First-principles data

crystal; space group; case; method; remark; result
Al–S pair (neutral atoms, isolated); -; ΔE = E_pair − ΣE_atom, lowest electronic state identified; scalar-relativistic r²SCAN; not checked against measurements; "two-body interaction energy at 0.4 Å separation 1019.1 eV; two-body interaction energy at 0.45 Å separation 770.5 eV; two-body interaction energy at 0.5 Å separation 567.9 eV; two-body interaction energy at 0.6 Å separation 320.6 eV; two-body interaction energy at 0.7 Å separation 193.1 eV; two-body interaction energy at 0.8 Å separation 123.1 eV"
gaseous GeH2(iBu); -; name: dihydrido(isobutyl)germanium; ωB97M-V without VV10//ωB97X-D3(BJ); -; dipole moment μ 1.01 D
amorphous oxide with a metal composition of In:Ga:Zn = 5:1:6; -; "O vacancy (charge +1; the missing O was bonded to 1 In and 3 Zn; nearest metals In at 1.6 Å, Zn at 2.0 Å, Zn at 2.2 Å, Zn at 2.6 Å and Zn at 3.0 Å)"; LAK on r²SCAN geometries; "not checked against measurements; a learned potential made the glass; this form is never the stable one in HSE06"; "standard deviation of the complete electron paramagnetic resonance line shape from hyperfine coupling to indium, gallium and hydrogen nuclei 289.2 mT; rms width of the whole ESR spectrum from In, Ga and H hyperfine coupling with the dominant nucleus omitted 6.1 mT; normalized participation ratio of the spin density (~160-atom cell) 0.055"
F interstitial in 2:1:2 (In:Ga:Zn) amorphous In-Ga-Zn oxide; -; Fermi level at the conduction band edge, relative to ½F2; DD-PBE0; "a learned potential made the glass; not checked against measurements"; root-mean-square deviation of the formation energy from its site average, charge -1 0.23 eV
β-trisilicon tetranitride; -; Ge_i diffusion, path: the lowest for long-range travel along one line, charge 0; r2SCAN; not checked against measurements; "migration energy 0.05 eV; migration volume (positive if pressure raises the barrier) -0.3 Å3; biaxial strain sensitivity of the activation energy for migration, (001) plane, tension positive -10 meV/%; strain coefficient of the migration energy under uniaxial tension along [100] -3 meV/%"
bare α-MoO3(010); -; ligand transfer O* + MoF6 → O-MoF5* + F*, which hands F to a top Mo atom (originally bonded to 6 O), 1.29 nm² cell; rev-vdW-DF2//r²SCAN+rVV10; "not checked against measurements; a higher saddle may lie on the way; a lower path may exist; the slab may be too thin"; "ΔE‡ relative to the adsorbed state 1.08 eV; ΔETS (relative to the separated reactants) 0.85 eV; reverse activation energy 0.38 eV; overall barrier (largest rise from any state to a later one) 1.08 eV"
solid La(C5H5)3; -; molecules joined by long bonds, space group P21/c, 8 formula units per primitive cell, hypothetical packing copied from the Ho analogue; r²SCAN-D4//rev-vdW-DF2; the same calculation in rev-vdW-DF2 missed its lab check on differences between like compounds; "ΔE_sub (static, no vibrations) 139.8 kJ mol⁻¹; sublimation enthalpy at 298 K from the static energy with a −2RT correction 134.9 kJ mol⁻¹; static sublimation energy (D4 dispersion term only) 65.6 kJ mol⁻¹"
hydroxylated monoclinic HfO2(001), with 7.6 bridging OH per nm², after replacing 0.9 OH per nm² by Cl; -; reaction OH(surface) + 1/2 Cl2(g) → Cl(surface) + 1/2 O2(g) + 1/2 H2(g), 1.05 nm² cell; RPBE//r²SCAN+rVV10; not checked against measurements; integral reaction energy at this coverage, averaged from zero coverage 1.57 eV
TiN(111)/o-Hf0.5Zr0.5O2/TiN(111) capacitor with 5.6 excess O atoms/nm²; -; "added C atom (bonded to 3 Ti at 2.08 to 2.21 Å and 2 Hf at 2.12 to 2.24 Å; 1.4 Å outside the electrode's outer plane that the polarization points towards) at C on O's site (1.4 Å outside the electrode's outer plane that the polarization points towards) in a stack"; LAK ΔSCF on r²SCAN geometries; "atoms' shifts narrowly missed their lab check; one small model of the interface; the oxide has a head-to-head domain wall; the oxide's binding energies are probably too high"; carbon 1s photoelectron binding energy Eb below the Fermi level, calibrated to one experimental reference line 282.10 eV
dissociation of adsorbed Al(CH3CH(CH2)CH3)2Cl into adsorbed Al(CH3CH(CH2)CH3)Cl and CH3CH(CH2)CH3 on Al-terminated Al3Ti(110); -; -; RPBE//rev-vdW-DF2; the saddle has no imaginary mode on a rigid slab; "transition-state energy relative to the adsorbed reactant 0.09 eV; transition-state energy referenced to the vapor-phase reactant 0.11 eV"
bare W(110); -; "reaction [C6H13S]* + Mo(CO)6 → [C6H13S]Mo(CO)5* + CO at a full inhibitor layer of hexanethiol (bound by HexSH → C6H13S* + ½ H2; 6.1 per nm²), less one molecule per cell,, 1.48 nm² cell, gas at 10 Pa"; transition-state theory on rev-vdW-DF2//r²SCAN+rVV10; "not checked against measurements; a lower path may exist; from a constrained structure, not a true saddle; other bonds change too; the reference layer relaxed to a lower form; the top may be a constrained point on the way into the layer; with estimated vibrations"; "log10(net TOF / s⁻¹) at 150 °C, without competing reactions -38.9; log10(net TOF / s⁻¹) at 250 °C, without competing reactions -31.6; log10(net TOF / s⁻¹) at 350 °C, without competing reactions -26.6"
Ru(C2H4)(ads) on Ru(0001); -; -; rev-vdW-DF2; -; "minimum Ru(ads)-Ru(surf) bond distance 2.37 angstrom; shortest C-Ru distance (adsorbate C, surface Ru) 2.17 angstrom; intra-adsorbate Ru–C bond length 2.08 angstrom; longest carbon-hydrogen bond length in the adsorbate 1.14 angstrom; adsorbate C–C bond length 1.51 angstrom"
one B atom replacing one Si atom 0.4 Å under the Si-terminated (10-12) face of TaSi2; -; relaxed B position: off-site; RPBE on rescaled rev-vdW-DF2 geometries; the same calculation in rev-vdW-DF2 missed its lab check on pure metals; "substitutional impurity formation energy (μ_B set by gaseous BH3 minus 3/2 H2, μ_Si by bulk solid Si) 0.14 eV; ΔE_seg (this site minus the equivalent site at 4.2 Å depth) -0.53 eV"
breakdown of Al(C2H5)3 already adsorbed on Al-terminated θ-CuAl2(001) into co-products Al(C2H5)2* and C2H5*; -; -; harmonic transition-state theory on r²SCAN+rVV10//rev-vdW-DF2; "the same calculation in rev-vdW-DF2 missed its lab check on barriers; the saddle has no imaginary mode on a rigid slab"; "log10 of the forward rate constant in s⁻¹ at 200 °C 10.9; log10 of the forward rate constant in s⁻¹ at 300 °C 11.1; log10 of the forward rate constant in s⁻¹ at 400 °C 11.1; log10 of the site-normalized backward rate constant in s⁻¹ at unit coverages, 300 °C 9.4; log10 of the reaction probability per incident gas molecule at 300 °C 0.0"
InCl3 on NH-terminated TiN(111), with 1 ML NH in the next-layer N sites; -; associative (non-dissociative) adsorption at 1.08 nm⁻²; vdW-DF2; "not checked against measurements; an idealized termination; counts from the monomer, though the vapour can be largely dimers"; energy of adsorption, negative when adsorption is favorable -1.28 eV
the aqueous cleavage of the Si-Cl bond of Si(SiH3)3-Cl (a cluster model of silicon after a halogen's etch) by F⁻; -; 3 further explicit waters, etchant at 1 mol/L, associative path; PBE0-D3(BJ)/SMD//B3LYP-D4; "this method missed its lab check; no saddle was found, so a constrained structure stands in for it"; Gibbs free energy change ΔG on going from the separated reactants to the second TS (Si–Cl scission) at 25 °C 36.6 kJ mol⁻¹
bare Si(100) slab with p(2×2) dimer buckling; -; In atom (bonded to 2 Si of the surface) of reacted InCl3 (split into In (on Si) and 3 × Cl (on Si)), 0.85 nm⁻² coverage; r²SCAN on r²SCAN+rVV10 geometries; other products may be lower; ground-state QTAIM charge of In 0.51 e
Ru/AlN(10-10) (single adatom, bare surface); -; before reaction with the surface; PBEsol; the same calculation in r2SCAN+rVV10 missed its lab check; energy gain on adsorption of an isolated atom, E(slab) + E(free atom) − E(adatom/slab) 4.00 eV
Cl/Si(001)-(2×1); -; reaction GeH2(g) + Cl* → GeH2Cl* (insertion in a surface bond) at a surface Ge atom next to Ge, 2.36 nm² surface cell; transition-state theory on r²SCAN+rVV10; "not checked against measurements; a barrierless path may exist"; "log rate (base 10, s⁻¹ per free site) with the gas at 1 Torr as the initial state, at 600 °C 4.0; log rate (base 10, s⁻¹ per free site) with the gas at 1 Torr as the initial state, at 800 °C 3.6; log rate (base 10, s⁻¹ per free site) with the gas at 1 Torr as the initial state, at 1000 °C 3.4"
gas-phase ion-pair formation e⁻ + Al(C5Me5)Me → Al(C5Me5)⁺ + CH3⁻ + e⁻; -; -; B2GP-PLYP-D3(BJ)//ωB97X-D3(BJ); not checked against measurements; thermodynamic energy threshold E_thr at 0 K 8.09 eV
CH4(a) → CH3(a) + H(a) on the Si-terminated (10-12) face of NbSi2; -; -; optB88-vdW//rev-vdW-DF2; "the same calculation in rev-vdW-DF2 missed its lab check; the surface itself rearranges"; "transition-state energy relative to the adsorbed reactant 1.18 eV; transition-state energy referenced to the vapor-phase reactant 1.00 eV"
aqueous cleavage of the Sb-O bond of Sb(OH)2-OSb(OH)2 (a cluster model of the native oxide of a III-V compound of Sb) by H2O2 (keeping its O-O bond); -; 1 M etchant, 3 more waters treated explicitly, associative channel; ωB97M-V/SMD//B3LYP-D4; "this method missed its lab check; the change with temperature is unreliable"; "largest free energy barrier at 80 °C measured from the reactants or any preceding minimum 88.1 kJ mol⁻¹; log10(k_Eyring/s⁻¹) per bond at 80 °C with 1 mol/L etchant -0.2"
amorphous In-Ga oxide (In:Ga = 2:1); -; O atom (bonded to 2 In and 2 Ga at 1.89 to 2.23 Å), defect-free, quenched sample 2; HSE06 on r²SCAN geometries; "such values missed their lab check; a learned potential made the glass"; oxygen-17 quadrupolar coupling C_Q -1.63 MHz
Cu(100) with one top-layer Cu atom replaced by Ge; -; -; RPBE on rescaled rev-vdW-DF2 geometries; the same calculation in rev-vdW-DF2 missed its lab check on pure metals; "ΔE_sub (Ge from Ge(s), Cu to Cu(s)) -0.47 eV; ΔE_seg (this site minus the equivalent site at 5.4 Å depth) -0.48 eV"
dissociation of adsorbed CHNH into adsorbed CNH and H on the Co/Si-terminated CoSi2(110) surface; -; -; harmonic transition-state theory on RPBE//rev-vdW-DF2; -; "log10 of the forward rate constant in s⁻¹ at 200 °C -2.1; log10 of the forward rate constant in s⁻¹ at 300 °C 0.6; log10 of the forward rate constant in s⁻¹ at 400 °C 2.4; log10 of the site-normalized backward rate constant in s⁻¹ at unit coverages, 300 °C 3.6"
metallic silver; Fm-3m; unsupported (100) film with a thickness of 0.62 nm, made, 3 monolayers; RPBE on rescaled r²SCAN geometries; not checked against measurements; "per-atom excess energy E_exc vs. bulk (0 K) 0.233 eV/atom; excess energy per unit nominal surface area at 0 K 0.63 J/m2"
gaseous Al(NMe2); -; name: (dimethylamido)aluminium; ωB97X-D3(BJ); -; zero-point energy correction 2.231 eV
molybdenum; Im-3m; Rh_Mo; RPBE + defect scattering theory; -; specific residual resistivity (dilute limit) 5.89 μΩ cm per at.%
amorphous oxide with a metal composition of In:Ga:Zn = 2:1:1; -; "O atom (bonded to 1 In, 1 Ga and 2 Zn; 3.37 Å from the defect) at interstitial H (charge -1; as a hydroxyl; nearest metals Ga at 2.3 Å, Zn at 2.5 Å, In at 2.7 Å, In at 2.8 Å and Zn at 2.8 Å)"; LAK on r²SCAN geometries; "such values missed their lab check; a learned potential made the glass; it may ionize in a larger cell; metals trap two of the electrons, and in HSE06 such forms are almost never as stable as charge +1; includes a lasting rearrangement of the glass; the sign means little, as η is near 1"; oxygen-17 quadrupolar coupling C_Q 0.97 MHz
methylated a-SiO2 representing SiOCH, with surface densities of 2.8 nm⁻² for Si-CH3 and 1.4 nm⁻² for OH; -; reaction O-H* + Ge2H6 → O-GeH3* + GeH4, 1.45 nm² supercell; ωB97M-V//r²SCAN+rVV10; "r2SCAN+rVV10 missed its lab check on barriers; one patch of a glass that a learned potential made; the slab may have a lower form"; "ΔE‡ (from the adsorbed state) 2.29 eV; saddle-point energy relative to the isolated reactants 1.79 eV"
tetragonal perovskite barium metatitanate; -; Hf_Ti; r²SCAN with HSE06 band edges; the perfect host is probably unstable at 0 K; only stable charge state q 0.00 e
IrAl; Pm-3m; unsupported (110) film with a thickness of 0.42 nm, made, 2 monolayers; r2SCAN; -; relaxed d_1,2 (top layer = 1) 2.091 angstrom